orthorhombic Li<sub>2</sub>SiSe<sub>3</sub> (space group Cmc2<sub>1</sub>)
functional: r2SCAN+rVV10
rigidity modulus: 14 GPa
modulus of elasticity: 36 GPa

orthorhombic RuSi (space group Pnma), (011) surface
functional: the study of adsorption in BEEF-vdW (on RPBE's structures)
BEEF-vdW ensemble uncertainty in the H adsorption energy: 0.11 eV

tetragonal Au<sub>5</sub>HfY (space group P4/nmm), (001) surface
functional: DFT (r2SCAN)
surface energy: 1.0 J m⁻²

rhombohedral Bi<sub>4</sub>YTe<sub>2</sub> (space group R-3m)
functional: r2SCAN+D4
bulk modulus: 35 GPa

MnFe5Si4 (space group Cmcm)
functional: DFT (r2SCAN)
mass density: 6.21 g/cm³
E<sub>hull</sub> (compound itself excluded from the hull): 96 meV per atom
cohesive energy E<sub>c</sub>: 4.71 eV/atom
D(E<sub>F</sub>): 0.45 per eV per atom

PdGaF7 (space group P-1)
functional: rev-vdW-DF2
magnetization M: 0.0 Bohr magnetons per atom

tetragonal Zr<sub>7</sub>ScMg<sub>8</sub>N<sub>16</sub> (space group P-42m)
functional: DFT (r2SCAN)
mass density: 5.02 g/cm³
E<sub>hull</sub> (compound itself excluded from the hull): 28 meV per atom
cohesive energy E<sub>c</sub>: 5.76 eV/atom
D(E<sub>F</sub>): 0.17 per eV per atom

tetragonal HfNa<sub>2</sub>GeO<sub>5</sub> (space group P4/nmm)
functional: r2SCAN+rVV10
magnetization M: 0.0 Bohr magnetons per atom

monoclinic CdMg<sub>5</sub>S<sub>6</sub> (space group C2/m), point defect P<sub>S</sub>
functional: r2SCAN, against HSE06's band edges
position of the defect's donor level below E<sub>CBM</sub>: 2.32 eV
deepest defect transition level, from the nearer of the VBM and CBM: 1.02 eV
acceptor transition level of the dopant relative to the valence-band maximum: 1.02 eV

tetragonal CoU<sub>6</sub> (space group I4/mcm)
functional: DFT (r2SCAN)
remark: the magnetic order is undecided
magnetization M: 0.2 Bohr magnetons per atom

tetragonal ordered Ge<sub>0.25</sub>Si<sub>0.75</sub> (space group P-4m2)
functional: DFT (r2SCAN)
mass density: 3.14 g/cm³
E<sub>hull</sub> (compound itself excluded from the hull): 8 meV per atom
cohesive energy E<sub>c</sub>: 4.46 eV/atom

BaSr(O2)2 (space group P4/mmm)
functional: DFT (r2SCAN)
atomic volume: 15 Å3/atom

tetragonal Cu<sub>2</sub>NaSbS<sub>4</sub> (space group I-4)
functional: HSE06+D3
calculated energy gap: 1.4 eV

orthorhombic ReZrN<sub>3</sub> (space group Cmcm), (130) surface
functional: DFT (r2SCAN)
work function φ: 3.4 eV

K2SrBr4 (space group Pbam), (111) surface
functional: DFT (r2SCAN)
surface energy: 0.2 J m⁻²

tetragonal LiCs<sub>2</sub>SiSe (space group P-42m)
functional: hybrid DFT (HSE06)
calculated smallest direct gap: 2.16 eV
calculated band gap including spin-orbit coupling: 2.08 eV